- Rb3NdBi2Se6 in C2/m: r2SCAN+rVV10 electrons per atom (filled shells, Se 4p) 4.8, band centre from the valence band top (filled shells, Se 4p) -1.39 eV
- Y6GeSi2S3 in C2/m: r2SCAN electrons per atom (filled shells, Si 3p) 3.2, band centre from the Fermi level (filled shells, Si 3p) -1.41 eV, electrons per atom (filled shells, S 3p) 4.7, band centre from the Fermi level (filled shells, S 3p) -4.41 eV
- SrPtGeO5 in C2/c: r2SCAN electrons per atom (filled shells, Pt 5d) 7.6, band centre from the valence band top (filled shells, Pt 5d) -4.45 eV, electrons per atom (filled shells, Ge 4s) 0.6, band centre from the valence band top (filled shells, Ge 4s) -9.23 eV, electrons per atom (filled shells, Ge 4p) 1.0, band centre from the valence band top (filled shells, Ge 4p) -6.10 eV
- Sc2(HPO3)3 in P63/m: r2SCAN electrons per atom (filled shells, O 2p) 5.0, band centre from the valence band top (filled shells, O 2p) -2.16 eV
- MoBi2S in C2/m: r2SCAN+rVV10 electrons per atom (filled shells, Mo 4d) 5.3, band centre from the Fermi level (filled shells, Mo 4d) -3.25 eV, electrons per atom (filled shells, Bi 6s) 1.8, band centre from the Fermi level (filled shells, Bi 6s) -11.17 eV, electrons per atom (filled shells, Bi 6p) 3.1, band centre from the Fermi level (filled shells, Bi 6p) -2.95 eV
- BiPdO3 in P21/m: r2SCAN electrons per atom (filled shells, Bi 6s) 1.8, band centre from the valence band top (filled shells, Bi 6s) -8.90 eV, electrons per atom (filled shells, Bi 6p) 1.3, band centre from the valence band top (filled shells, Bi 6p) -4.28 eV, electrons per atom (filled shells, Pd 4d) 8.2, band centre from the valence band top (filled shells, Pd 4d) -3.22 eV
- Ti2NbGa in Cmcm: r2SCAN electrons per atom (filled shells, Ga 4p) 2.6, band centre from the Fermi level (filled shells, Ga 4p) -2.41 eV
- Ir2Cd3H12 in P1: r2SCAN electrons per atom (filled shells, Ir 5d) 8.1, band centre from the valence band top (filled shells, Ir 5d) -2.50 eV, electrons per atom (filled shells, Cd 4d) 10, band centre from the valence band top (filled shells, Cd 4d) -7.71 eV, electrons per atom (filled shells, H 1s) 1.3, band centre from the valence band top (filled shells, H 1s) -3.70 eV
- Y6PdCu5 in Cmmm: r2SCAN electrons per atom (filled shells, Y 4d) 2.2, band centre from the Fermi level (filled shells, Y 4d) -2.02 eV, electrons per atom (filled shells, Pd 4d) 9.3, band centre from the Fermi level (filled shells, Pd 4d) -3.46 eV, electrons per atom (filled shells, Cu 3d) 9.7, band centre from the Fermi level (filled shells, Cu 3d) -3.12 eV
- Y3RhPt2InGe2 in Amm2: r2SCAN electrons per atom (filled shells, In 5s) 1.1, band centre from the Fermi level (filled shells, In 5s) -5.99 eV, electrons per atom (filled shells, In 5p) 2.2, band centre from the Fermi level (filled shells, In 5p) -2.59 eV, electrons per atom (filled shells, Ge 4s) 1.4, band centre from the Fermi level (filled shells, Ge 4s) -8.84 eV
- NiRuSe4 in P21/c: r2SCAN electrons per atom (filled shells, Ni 3d) 8.6, band centre from the valence band top (filled shells, Ni 3d) -2.84 eV, electrons per atom (filled shells, Ru 4d) 7.2, band centre from the valence band top (filled shells, Ru 4d) -2.51 eV, electrons per atom (filled shells, Se 4p) 4.3, band centre from the valence band top (filled shells, Se 4p) -4.51 eV
- cubic Laves phase LuAl2: r2SCAN electrons per atom (filled shells, Lu 5d) 2.3, band centre from the Fermi level (filled shells, Lu 5d) -2.03 eV, electrons per atom (filled shells, Lu 4f) 14, band centre from the Fermi level (filled shells, Lu 4f) -4.76 eV, electrons per atom (filled shells, Al 3p) 2.2, band centre from the Fermi level (filled shells, Al 3p) -3.36 eV
- Ba2MgPt in P3m1: r2SCAN+rVV10 electrons per atom (filled shells, Ba 5p) 6.0, band centre from the Fermi level (filled shells, Ba 5p) -14.30 eV, electrons per atom (filled shells, Pt 5d) 9.5, band centre from the Fermi level (filled shells, Pt 5d) -3.02 eV
- Sm2Co5B2 in Cmcm: r2SCAN electrons per atom (filled shells, Sm 5d) 2.5, band centre from the Fermi level (filled shells, Sm 5d) -2.42 eV, electrons per atom (filled shells, Co 3d) 7.8, band centre from the Fermi level (filled shells, Co 3d) -1.96 eV, electrons per atom (filled shells, B 2p) 2.6, band centre from the Fermi level (filled shells, B 2p) -3.82 eV
- quaternary Heusler MnFeNiGa: r2SCAN electrons per atom (filled shells, Mn 3d) 5.7, band centre from the Fermi level (filled shells, Mn 3d) -2.60 eV, electrons per atom (filled shells, Fe 3d) 6.9, band centre from the Fermi level (filled shells, Fe 3d) -2.11 eV, electrons per atom (filled shells, Ni 3d) 8.9, band centre from the Fermi level (filled shells, Ni 3d) -2.18 eV
- Y2ScZn in Imm2: r2SCAN electrons per atom (filled shells, Y 4d) 2.3, band centre from the Fermi level (filled shells, Y 4d) -1.09 eV, electrons per atom (filled shells, Sc 3d) 1.9, band centre from the Fermi level (filled shells, Sc 3d) -0.84 eV, electrons per atom (filled shells, Zn 3d) 9.9, band centre from the Fermi level (filled shells, Zn 3d) -7.07 eV
- Ti12Al3Si in Pmmm: r2SCAN electrons per atom (filled shells, Ti 3d) 2.9, band centre from the Fermi level (filled shells, Ti 3d) -1.29 eV, electrons per atom (filled shells, Al 3p) 2.7, band centre from the Fermi level (filled shells, Al 3p) -2.31 eV, electrons per atom (filled shells, Si 3p) 3.4, band centre from the Fermi level (filled shells, Si 3p) -3.20 eV
- Pd5GeBi in P4/mmm: r2SCAN electrons per atom (filled shells, Pd 4d) 9.3, band centre from the Fermi level (filled shells, Pd 4d) -3.12 eV, electrons per atom (filled shells, Ge 4s) 1.4, band centre from the Fermi level (filled shells, Ge 4s) -9.83 eV, electrons per atom (filled shells, Ge 4p) 2.7, band centre from the Fermi level (filled shells, Ge 4p) -4.23 eV
- Ba3Ta2MoO9 in P-3m1: r2SCAN+U electrons per atom (filled shells, Ba 5p) 5.9, band centre from the Fermi level (filled shells, Ba 5p) -14.36 eV, electrons per atom (filled shells, Ta 5d) 2.5, band centre from the Fermi level (filled shells, Ta 5d) -6.70 eV, electrons per atom (filled shells, Mo 4d) 4.2, band centre from the Fermi level (filled shells, Mo 4d) -4.89 eV
- HfZr2Rh2CuAl3 in Amm2: r2SCAN electrons per atom (filled shells, Cu 3d) 9.7, band centre from the Fermi level (filled shells, Cu 3d) -4.10 eV, electrons per atom (filled shells, Al 3p) 2.4, band centre from the Fermi level (filled shells, Al 3p) -3.05 eV
- ZrMn5Al in Pnma: r2SCAN electrons per atom (filled shells, Zr 4d) 3.3, band centre from the Fermi level (filled shells, Zr 4d) -2.00 eV, electrons per atom (filled shells, Mn 3d) 5.7, band centre from the Fermi level (filled shells, Mn 3d) -2.87 eV, electrons per atom (filled shells, Al 3p) 2.8, band centre from the Fermi level (filled shells, Al 3p) -3.06 eV
- LaY3Au2 in Pmc21: r2SCAN electrons per atom (filled shells, Au 5d) 9.5, band centre from the Fermi level (filled shells, Au 5d) -5.04 eV
- La4IrPd in P21/m: r2SCAN electrons per atom (filled shells, La 5d) 2.2, band centre from the Fermi level (filled shells, La 5d) -1.73 eV, electrons per atom (filled shells, La 4f) 0.2, band centre from the Fermi level (filled shells, La 4f) -1.88 eV, electrons per atom (filled shells, Ir 5d) 7.9, band centre from the Fermi level (filled shells, Ir 5d) -2.73 eV
- CsTl2ZrBr8 in P2/m: r2SCAN+rVV10 electrons per atom (filled shells, Br 4p) 5.3, band centre from the Fermi level (filled shells, Br 4p) -2.42 eV
- Rb3Ag2Cl5 in Immm: r2SCAN+rVV10 electrons per atom (filled shells, Rb 4p) 6.0, band centre from the valence band top (filled shells, Rb 4p) -10.28 eV, electrons per atom (filled shells, Ag 4d) 9.9, band centre from the valence band top (filled shells, Ag 4d) -2.16 eV, electrons per atom (filled shells, Cl 3p) 5.7, band centre from the valence band top (filled shells, Cl 3p) -2.69 eV
- PuNi3-type YIr3: r2SCAN electrons per atom (filled shells, Y 4d) 2.1, band centre from the Fermi level (filled shells, Y 4d) -2.84 eV, electrons per atom (filled shells, Ir 5d) 7.9, band centre from the Fermi level (filled shells, Ir 5d) -3.16 eV
- Mg3In4Sn in C2/m: r2SCAN electrons per atom (filled shells, In 5s) 1.4, band centre from the Fermi level (filled shells, In 5s) -5.30 eV, electrons per atom (filled shells, In 5p) 2.4, band centre from the Fermi level (filled shells, In 5p) -2.89 eV, electrons per atom (filled shells, Sn 5s) 1.7, band centre from the Fermi level (filled shells, Sn 5s) -7.01 eV
- RbSm(CO3)2 in C2/c: r2SCAN electrons per atom (filled shells, O 2p) 4.8, band centre from the valence band top (filled shells, O 2p) -2.97 eV
- Ca2VN3 in C2/c: r2SCAN electrons per atom (filled shells, V 3d) 3.2, band centre from the valence band top (filled shells, V 3d) -2.87 eV, electrons per atom (filled shells, N 2p) 4.4, band centre from the valence band top (filled shells, N 2p) -2.07 eV
- La4Zn2InAl in R-3m: r2SCAN electrons per atom (filled shells, La 5d) 2.4, band centre from the Fermi level (filled shells, La 5d) -1.61 eV, electrons per atom (filled shells, La 4f) 0.1, band centre from the Fermi level (filled shells, La 4f) -0.88 eV, electrons per atom (filled shells, Zn 3d) 10, band centre from the Fermi level (filled shells, Zn 3d) -7.15 eV
- Sr2ZnSi3 in Fmmm: r2SCAN electrons per atom (filled shells, Zn 3d) 9.9, band centre from the Fermi level (filled shells, Zn 3d) -8.12 eV, electrons per atom (filled shells, Si 3p) 3.6, band centre from the Fermi level (filled shells, Si 3p) -3.33 eV
- Au7GaGe2 in Cmmm: r2SCAN electrons per atom (filled shells, Au 5d) 9.7, band centre from the Fermi level (filled shells, Au 5d) -4.63 eV, electrons per atom (filled shells, Ga 4s) 1.4, band centre from the Fermi level (filled shells, Ga 4s) -6.66 eV, electrons per atom (filled shells, Ga 4p) 2.3, band centre from the Fermi level (filled shells, Ga 4p) -4.68 eV